With LAK ΔSCF on r2SCAN geometries, we obtain for a Ta atom (bonded to 5 N at 2.05 to 2.18 Å; 2.2 Å from the defect's centre; in the electrode's outer plane) at an O vacancy (2.0 Å into the amorphous Al2O3 from the electrode's outer plane) in a stack of TaN(001)/a-Al2O3/TaN(001) MIM structure with 4.8 added oxygen atoms per nm² (remark: atoms' shifts narrowly missed their lab check; one small model of the interface; the stack has a lower, rebuilt form; includes a wider rearrangement of the stack) a core-level Ta 4f binding-energy shift (relative to the same atom without the defect) of -0.30 eV.

Calculations on a pair made of Hf-site Ta and Hf-site Mg in ordered Hf0.5Zr0.5O2 (space group Pc, no. 7) (polar orthorhombic phase, Hf and Zr in alternate (001) planes, charge -1, atom: Ta with 7 O at 1.87 to 2.25 Å, part of the defect) with r2SCAN ΔSCF (remark: such values missed their lab check, which had only other elements; the frozen core may make Ta's shifts 10 to 20% too large) yield a core-level Ta 4f binding-energy shift (relative to Ta on Hf's site at charge +1) of -0.41 eV, an initial-state part of the Ta 4f shift (relative to Ta on Hf's site at charge +1) of -0.44 eV and a final-state (screening) part of the Ta 4f shift (relative to Ta on Hf's site at charge +1) of 0.03 eV.